Compound, Space group, Case, experiment, Functional, Remark, ω_max(Γ) [1/cm]
MgScZr, P3m1, -, -, PBEsol, without LO-TO splitting, 227
FrK2TaO4 (francium potassium tantalum oxide), No. 121, -, -, HSE06, without LO-TO splitting, 845
HfMoNiSi2 (hafnium molybdenum nickel silicide), No. 119, fixed HfCoNiSi2 cell, -, PET-OMat-S (machine-learned potential), without LO-TO splitting, 657
Pt3Se4Te2, No. 156, at a pressure of 1 GPa, -, rVV10, without LO-TO splitting, 198
Zr5TaSi4 (zirconium tantalum silicide), No. 83, -, -, PET-OMAD-S (machine-learned potential), without LO-TO splitting, 403
intermetallic Ni2PtAg3Bi6, No. 148, -, -, PET-OMAD-S (machine-learned potential), without LO-TO splitting, 170
Sn2TiSe4S2, No. 12, -, -, rVV10, without LO-TO splitting, 293
rock salt PbSe, No. 225, shear strain of +5.4% between the [001] and [110] directions, "unstrained PbSe (NaCl type, Fm-3m): zone-centre TO phonon = 44 cm⁻¹ (77 K)", r2SCAN, without LO-TO splitting, 45
L12 MnNi3, No. 221, "(001) biaxial strain, ε = +0.8%", -, r2SCAN, without LO-TO splitting, 297
intermetallic ScAuAg, No. 107, -, -, HSE12s, without LO-TO splitting, 218
ScAlN2 (scandium aluminum nitride), No. 156, "ε_[11-20] = -1.5%, uniaxial", -, r2SCAN, without LO-TO splitting, 696
MgZn2P2 (magnesium zinc phosphide), No. 164, -, -, r2SCAN, without LO-TO splitting, 302
intermetallic AgSn2, No. 225, "(111) biaxial strain, ε = -0.8%", -, HSE06, without LO-TO splitting, 118
MgCdGe2As4, No. 82, at a pressure of 2 GPa, -, r2SCAN, without LO-TO splitting, 309
intermetallic V4Cr, No. 166, -, -, PBEsol, without LO-TO splitting, 280
Al2S2Se, Immm, -, -, PBEsol, without LO-TO splitting, 391
intermetallic Y2Rh, No. 225, -, -, vdW-DF-C09, without LO-TO splitting, 177
HfTiMoPt, P4mm, -, -, HSE06, "doubtful: differences from other cells or methods may come from unequal k-meshes, smearings or other settings; without LO-TO splitting", 281
Na2InGaH4 (sodium indium gallium hydride), No. 38, -, -, PBEsol, without LO-TO splitting, 1616
RbYIn2I6 (rubidium yttrium indium iodide), No. 146, -, -, r2SCAN, without LO-TO splitting, 151
Mg6S2Te3Se, No. 8, -, -, r2SCAN, without LO-TO splitting, 357
intermetallic ZrAgAl2, No. 123, -, -, r2SCAN, without LO-TO splitting, 314
intermetallic SrMgLa2, No. 225, -, -, PBEsol, without LO-TO splitting, 165
YAgSSe, No. 166, -, -, PBEsol, without LO-TO splitting, 297
Ga3AlPAs3, No. 156, -, -, HSE06, without LO-TO splitting, 386
SrMgZnGa2, I-4m2, -0.75% biaxial strain in the (110) plane, -, HISS, without LO-TO splitting, 247
KTlPb2Br6 (potassium thallium lead bromide), No. 146, -, -, MACE-MPA-0 (machine-learned potential), without LO-TO splitting, 139
intermetallic Ca2Rh3Ni, No. 166, "ε_[1-100] = +1%, uniaxial", -, PBEsol, without LO-TO splitting, 266
Ba2SrS3 (barium strontium sulfide), No. 164, -, -, PBEsol, without LO-TO splitting, 245
Hf2AlC (hafnium aluminum carbide), No. 160, -, -, PET-OMAD-S (machine-learned potential), without LO-TO splitting, 600
Mn2CoAl, F-43m, -0.5% uniaxial strain along [001], -, MACE-MPA-0 (machine-learned potential), without LO-TO splitting, 279
intermetallic V4RhAu3, No. 139, -, -, r2SCAN, "doubtful: the cells may be in different spin or electronic states, so their differences needn't come from the stated change; without LO-TO splitting", 253